Calculations on a neutral vacant Hf site in Zr3HfSb2P2 (P3m1) (32-atom cell, from the pure elements) with rev-vdW-DF2 (remark: doubtful: it includes the strain energy of another functional's geometry) yield a formation energy of 3.31 eV. Calculations on a neutral vacant O site (6-fold site) in NbSr6O8 (Fm-3m) (30-atom cell, from the pure elements) with MACE-MPA-0 (machine-learned potential) yield a formation energy of 7.70 eV. With HSE06, we obtain for a neutral Zn vacancy (5-fold site) in Y2AuZn5 (P21/m) (32-atom cell, from the pure elements) (remark: doubtful: it includes the strain energy of another functional's geometry) a formation energy of 1.07 eV. With r²SCAN, we obtain for a neutral vacant C site (site 3 of 4) in NbTa7C8 (P2/m) (32-atom cell, from the pure elements) a formation energy of 0.77 eV.